Computed values

When a neutral titanium vacancy (next to 4 Bi and 8 Ti) in Ti7Bi (space group I4/mmm) (periodic cell with 32 atoms) is calculated with GGA-PBEsol, the electronic DOS in a window of about ±0.4 eV centered on the Fermi energy is 1.317 states/eV per atom.
When a freestanding sheet of NbS2 (space group R3m) (2L) is calculated with HSE06+D3(BJ), the electronic DOS in a window of about ±0.2 eV centered on the Fermi energy is 0.517 states/eV per atom.
When Co2NiAl5(100) (space group I4mm) (t_film = 5.9 Å) is calculated with r2SCAN meta-GGA, the electronic DOS in a window of about ±0.2 eV centered on the Fermi energy is 0.563 states/eV per atom.
When HfSnPtS2Se4 (space group Cm) is calculated with HSE06+D3(BJ), the calculated band-gap energy is 1.56 eV.
We ran r2SCAN+rVV10 on a neutral phosphorus vacancy (site 1 of 2) in B4P3Sb (space group Amm2) (periodic cell with 64 atoms) (remark: doubtful: the moment doesn't fit the electron count, so bands are partly filled on this k-mesh) and found that its total spin magnetic moment of the cell is 0.500 μB and its maximum site-projected spin moment is 0.097 μB.
We ran HISS+SOC on ordered In0.75Al0.25As0.5Sb0.5(11-20) (space group P3m1) (t_film = 4.4 Å) and found that its calculated band-gap energy is 2.25 eV.
When Au2GaSn2(010) (space group Cmc2_1) (t_film = 19.4 Å) is calculated with HSE06 hybrid DFT, the calculated band-gap energy is 0.00 eV.
When ordered Mg0.5Cd0.5S (space group P-4m2) is calculated with HSE06 hybrid DFT, the calculated widest DOS gap near the Fermi level E_F is 3.142 eV and the calculated HOMO-LUMO gap is 3.142 eV.
We ran GGA-PBEsol on a neutral copper vacancy (site 4 of 5) in AuCu5Sn3Bi3 (space group P3m1) (pure-element reservoirs, 36-atom supercell) and found that its ΔE_f is 0.42 eV.
We ran GGA-PBEsol on FeSb2(010) (space group Pnnm) (t_film = 6.4 Å) and found that its electronic DOS in a window of about ±0.2 eV centered on the Fermi energy is 0.846 states/eV per atom, its spin polarisation in the vicinity of the Fermi level is -37.23 % and its maximum site-projected spin moment is 1.621 μB.
When TiNbZn4 (space group F-43m) is calculated with HISS, the electronic DOS in a window of about ±0.4 eV centered on the Fermi energy is 0.710 states/eV per atom.
We ran GW (G₀W₀@r2SCAN) on a freestanding sheet of ZnBi2F12 (space group P-1) (1L nanosheet) and found that its calculated smallest valence-to-conduction band gap at the same k-point is 6.773 eV.
When Se substituting for O in Sr4IrO6 (space group R-3c) (1 in 24) is calculated with GGA-PBEsol, the total spin magnetic moment of the cell is 4 μB and the maximum site-projected spin moment is 0.536 μB.
We ran r2SCAN meta-GGA on the (100) surface of Fe5O8 (space group C2/m) (9.5 Å film) and found that its CBM depth below vacuum is 4.32 eV.
When Y4AgIn (space group P4/mmm) is calculated with HSE06 hybrid DFT (remark: doubtful: it includes the strain energy of another functional's geometry), the ΔE_f is -0.30 eV atom⁻¹.
We ran MACE-MPA-0 (machine-learned potential) on ordered CoZnSn0.5Si0.25Ge0.25 (space group Imm2) and found that its bulk modulus B_0 is 115 GPa.